formula; system; functional; remark; result
interstitial H near the interface of SiO2 on relaxed Si0.25Ge0.75(001); 1.2 Å into the amorphous SiO2 from interface 2, bonded to 1 Ge at charge +1, bonded to 1 Si at charge -1; HSE06; "one site in one model; its rebonding leaves an atom further out short of a bond; its depth differs with its charge; this method missed its lab check; includes rebonding"; total mass-weighted displacement, +1/-1 10.5 amu^½ Å
HfO2 (amorphous, surface OH: 6.7 nm⁻²); "band of the bend of OH bonded to two Hf (mixed with the bend of OH bonded to Hf and Mo; the 3rd highest in wavenumber of 4 such; one mode per cell) at the reacting site after the step O-H* + MoO2Cl2 → O-MoO2Cl* + HCl, 1.2 nm² cell"; rev-vdW-DF2; "not checked against measurements; one small patch, and a learned potential made the glass; the product may have lower forms"; per-cell infrared absorption intensity for light polarized normal to the surface 1.9 km/mol